Simulation summary

| crystal | symmetry | case | method | surface energy [J/m2] |
|---|---|---|---|---|
| V3B3C | Cmcm | (0 0 1) surface, 7.4 Å film | r²SCAN+D3(BJ) | 4.17 |
| MoNiAu2 | P4mm | (1 1 0) surface, 7.8 Å film | PBEsol | 1.85 |
| geikielite (magnesium metatitanate) | - | (10-11) surface, 16.7 Å film | r²SCAN | 1.52 |
| Rb2MgCl2Br2 | I4/mmm | (1 0 0) surface, 7.5 Å film | HSE06 | 0.20 |